- bare monoclinic ZrO2(-111), ordered monolayer of the alcohol C8H18O (R-OH → RO* + H*, R = octyl, H* on a surface anion): BEEF-vdW on rev-vdW-DF2 geometries (remark: this kind of calculation missed its lab check; at one density or more, protons moved, so the layer isn't quite the equation's product) more stable of the coverages 2.25 and 4.51 by energy per molecule 2.25 molecules/nm²
- bare rutile SnO2(110), ordered monolayer of the phosphonic acid C11H23O3P (R-PO(OH)2 → RPO3H* + H*, R = undec-10-enyl, H* on a surface anion): rev-vdW-DF2 (remark: this kind of calculation missed its lab check; sensitive to the slab's thickness; at one density or more, not every molecule is bonded to the surface; at one density or more, protons moved, so the layer isn't quite the equation's product; at one density or more, a proton has passed between the heads, so the equation gives their average form) packing density with the lowest energy per molecule among 2.33, 3.11 and 4.66 2.33 molecules/nm²
- bare Ga2O3(010) in its β phase, ordered monolayer of the thiol C6H6S (R-SH → RS* + H*, R = phenyl, H* on a surface anion): rev-vdW-DF2 (remark: this kind of calculation missed its lab check) packing density with the lowest energy per molecule among 1.46, 2.91 and 4.37 1.46 molecules/nm²
- bare Ir(111), ordered monolayer of the phosphonic acid C6H7O3P (R-PO(OH)2 → RPO3* + H2, R = phenyl): rev-vdW-DF2 (remark: this kind of calculation missed its lab check) packing density with the lowest energy per molecule among 3.93, 4.49 and 5.24 5.24 molecules/nm²
- bare (10-10) surface of AlN, ordered monolayer of the amine C6H7N (R-NH2 → RNH2*, R = phenyl): optB88-vdW on rev-vdW-DF2 geometries (remark: this kind of calculation missed its lab check; at one density or more, protons moved, so the layer isn't quite the equation's product) packing density with the lowest energy per molecule among 2.59, 3.24 and 4.32 3.24 molecules/nm²
- clean alpha-Al2O3 (1-102), ordered monolayer of the sulfonic acid C18H38O3S (R-SO3H → RSO3* + H*, R = octadecyl, H* on a surface anion): r2SCAN+rVV10 on rev-vdW-DF2 geometries (remark: this kind of calculation missed its lab check) more stable of the coverages 2.74 and 4.11 by energy per molecule 4.11 molecules/nm²
- clean aluminum (111) surface, ordered monolayer of the alkyne C20H38 (R-C≡CH → RCC* + ½ H2, R = octadecyl): rev-vdW-DF2 (remark: this kind of calculation missed its lab check) packing density with the lowest energy per molecule among 3.63, 4.15 and 4.84 4.15 molecules/nm²
- bare Ni(111), ordered monolayer of the alkyne C20H38 (R-C≡CH → RCC* + ½ H2, R = octadecyl): r2SCAN+rVV10 on rev-vdW-DF2 geometries (remark: this kind of calculation missed its lab check) packing density with the lowest energy per molecule among 3.85, 4.81 and 5.5 5.50 molecules/nm²
- bare tetragonal SrTiO3(001), SrO-ended, ordered monolayer of the amine C18H39N (R-NH2 → RNH2*, R = octadecyl): optB88-vdW on rev-vdW-DF2 geometries (remark: this kind of calculation missed its lab check) more stable of the coverages 3.3 and 4.95 by energy per molecule 4.95 molecules/nm²
- bare GeO2(110) in the rutile structure, ordered monolayer of the thiol C8H18S (R-SH → RS* + H*, R = octyl, H* on a surface anion): BEEF-vdW on rev-vdW-DF2 geometries (remark: this kind of calculation missed its lab check; sensitive to the slab's thickness; at one density or more, not every molecule is bonded to the surface; at one density or more, protons moved, so the layer isn't quite the equation's product) packing density with the lowest energy per molecule among 2.8, 3.74 and 4.2 2.80 molecules/nm²
- bare (110) surface of RuO2, ordered monolayer of the amine C18H39N (R-NH2 → RNH2*, R = octadecyl): rev-vdW-DF2 (remark: this kind of calculation missed its lab check; r2SCAN+rVV10's magnetism here may be an artefact; at one density or more, without spin, though the layer may be magnetic) packing density with the lowest energy per molecule among 2.55, 3.4 and 5.1 2.55 molecules/nm²
- bare (110) surface of NiAl, ordered monolayer of the sulfonic acid C12H26O3S (R-SO3H → RSO3* + ½ H2, R = dodecyl): BEEF-vdW on rev-vdW-DF2 geometries (remark: this kind of calculation missed its lab check) more stable of the coverages 3.46 and 4.33 by energy per molecule 3.46 molecules/nm²